Calculated properties

HSE06 on r2SCAN geometries run on amorphous In-Ga-O with In:Ga = 1:1, O atom (bonded to 2 In and 1 Ga; to 3 In and 1 Ga without the defect; 2.29 Å from the defect) at an O vacancy holding one H (charge +1; as H on metal; the missing O was bonded to 3 In; nearest metals In at 2.0 Å, In at 2.2 Å, In at 2.5 Å, Ga at 3.4 Å and In at 3.4 Å) (remark: such values missed their lab check; a learned potential made the glass) finished: quadrupole coupling C_Q of ¹⁷O = 4.36 MHz
LAK on r2SCAN geometries run on melt-quenched amorphous InGaZnO₄ (quench rate 3 K/ps), O atom (bonded to 2 Ga and 1 Zn; 3.72 Å from the defect) at an O vacancy holding one H (charge -1; as H on metal; the missing O was bonded to 1 In, 1 Ga and 1 Zn; nearest metals In at 1.7 Å, Ga at 1.8 Å, Zn at 2.1 Å, Zn at 2.8 Å and Ga at 3.1 Å) (remark: such values missed their lab check; a learned potential made the glass; metals trap two of the electrons, and in HSE06 such forms are almost never as stable as charge +1) finished: quadrupole coupling C_Q of ¹⁷O = 4.27 MHz
r2SCAN run on amorphous In₂O₃, O atom (bonded to 4 In; 3.28 Å from the defect) at an O vacancy (charge +2; the missing O was bonded to 3 In; nearest metals In at 2.2 Å, In at 2.4 Å, In at 2.6 Å, In at 3.2 Å and In at 3.6 Å) (remark: such values missed their lab check; a learned potential made the glass) finished: quadrupole coupling C_Q of ¹⁷O = 1.33 MHz, field-gradient asymmetry η = 0.41
HSE06 on r2SCAN geometries run on amorphous In-Zn oxide (In:Zn = 1:2), O atom (bonded to 4 Zn at 1.88 to 2.28 Å), defect-free, quenched sample 1 (remark: such values missed their lab check; a learned potential made the glass) finished: quadrupole coupling C_Q of ¹⁷O = 2.64 MHz
LAK on r2SCAN geometries run on amorphous Ga-Zn-O with Ga:Zn = 2:1, O atom (bonded to 2 Ga and 2 Zn; 3.61 Å from the defect) at an O vacancy holding one H (charge -1; as H on metal; the missing O was bonded to 3 Ga; nearest metals Ga at 1.9 Å, Ga at 1.9 Å, Ga at 2.3 Å, Zn at 3.2 Å and Ga at 3.3 Å) (remark: such values missed their lab check; a learned potential made the glass; metals trap two of the electrons, and in HSE06 such forms are almost never as stable as charge +1; the sign means little, as η is near 1) finished: quadrupole coupling C_Q of ¹⁷O = -2.88 MHz
LAK on r2SCAN geometries run on amorphous indium gallium zinc oxide with an atomic ratio of In:Ga:Zn = 2:1:3, O atom (bonded to 3 In; to 4 In without the defect; 2.49 Å from the defect) at interstitial H (charge -1; as a hydroxyl; nearest metals Zn at 2.4 Å, Zn at 2.6 Å, In at 2.7 Å, In at 2.7 Å and Zn at 2.8 Å) (remark: such values missed their lab check; a learned potential made the glass; it may ionize in a larger cell; metals trap two of the electrons, and in HSE06 such forms are almost never as stable as charge +1; includes a lasting rearrangement of the glass) finished: quadrupole coupling C_Q of ¹⁷O = 4.06 MHz
HSE06 on r2SCAN geometries run on amorphous In-Zn-O with In:Zn = 1:1, O atom (bonded to 3 In and 1 Zn; 2.76 Å from the defect) at interstitial H (charge +1; as a hydroxyl; nearest metals In at 2.5 Å, In at 2.6 Å, In at 2.9 Å, In at 3.2 Å and Zn at 3.2 Å) (remark: such values missed their lab check; a learned potential made the glass; includes a lasting rearrangement of the glass) finished: quadrupole coupling C_Q of ¹⁷O = 1.73 MHz
r2SCAN run on amorphous indium gallium zinc oxide with an atomic ratio of In:Ga:Zn = 1:4:1, O atom (bonded to 1 In, 1 Ga and 1 Zn; 3.40 Å from the defect) at interstitial H (charge -1; as a hydroxyl; nearest metals Ga at 2.6 Å, In at 2.7 Å, In at 2.8 Å, In at 2.9 Å and Zn at 2.9 Å) (remark: such values missed their lab check; a learned potential made the glass; metals trap two of the electrons, and in HSE06 such forms are almost never as stable as charge +1; includes a lasting rearrangement of the glass) finished: quadrupole coupling C_Q of ¹⁷O = 2.46 MHz, field-gradient asymmetry η = 0.48
LAK on r2SCAN geometries run on amorphous indium gallium zinc oxide with an atomic ratio of In:Ga:Zn = 5:1:6, O atom (bonded to 1 In and 3 Zn; 3.05 Å from the defect) at an O vacancy (charge 0; the missing O was bonded to 1 In, 1 Ga and 2 Zn; nearest metals Ga at 1.7 Å, In at 1.8 Å, Zn at 1.9 Å, Zn at 2.8 Å and Zn at 2.9 Å) (remark: such values missed their lab check; a learned potential made the glass) finished: quadrupole coupling C_Q of ¹⁷O = 1.40 MHz
LAK on r2SCAN geometries run on amorphous indium gallium zinc oxide with an atomic ratio of In:Ga:Zn = 1:3:6, O atom (neighbours Ga at 1.84 Å (which has 3 O), Ga at 1.87 Å (4 O), Zn at 1.97 Å (5 O); 2.88 Å from the defect) at an O vacancy holding two H (charge 0; as two H on metals; the missing O was bonded to 1 In, 1 Ga and 1 Zn; nearest metals Ga at 2.2 Å, Zn at 2.2 Å, In at 2.3 Å, Zn at 3.3 Å and Zn at 3.5 Å) (remark: such values missed their lab check; a learned potential made the glass) finished: quadrupole coupling C_Q of ¹⁷O = 4.14 MHz, field-gradient asymmetry η = 0.57
HSE06 on r2SCAN geometries run on amorphous indium gallium zinc oxide with an atomic ratio of In:Ga:Zn = 3:1:2, O atom (bonded to 1 In, 1 Ga and 1 Zn; 2.73 Å from the defect) at interstitial H (charge -1; as H on metal; nearest metals Zn at 1.6 Å, In at 2.1 Å, Zn at 2.6 Å, Zn at 2.7 Å and Zn at 3.1 Å) (remark: such values missed their lab check; a learned potential made the glass; usually not the lowest form at this charge) finished: quadrupole coupling C_Q of ¹⁷O = 4.41 MHz
r2SCAN run on amorphous indium gallium zinc oxide with an atomic ratio of In:Ga:Zn = 1:2:1, O atom (bonded to 3 Ga and 1 Zn at 1.92 to 2.21 Å), defect-free, quenched sample 1 (remark: such values missed their lab check; a learned potential made the glass) finished: quadrupole coupling C_Q of ¹⁷O = 3.75 MHz, field-gradient asymmetry η = 0.24